First-principles data

When SrIr2In2 (P2_1/m) is calculated with DFT (r2SCAN), the reflectivity at 450 nm is 53 %, the reflectivity at 550 nm is 60 %, the reflectivity at 633 nm is 62 % and the reflectivity at 650 nm is 63 %. When SmRhIn (P-62m) is calculated with DFT (r2SCAN), the reflectivity at 450 nm is 55 %, the reflectivity at 550 nm is 49 %, the reflectivity at 633 nm is 47 % and the reflectivity at 650 nm is 47 %. We ran DFT (r2SCAN) on Sc3HfCu4 (R-3m) and found that its reflectivity at 450 nm is 31 %, its reflectivity at 550 nm is 40 %, its reflectivity at 633 nm is 45 % and its reflectivity at 650 nm is 46 %. We ran DFT (r2SCAN) on Y2Zn3Sn3 (Pmmm) and found that its reflectivity at 450 nm is 67 %, its reflectivity at 550 nm is 69 %, its reflectivity at 633 nm is 69 % and its reflectivity at 650 nm is 68 %.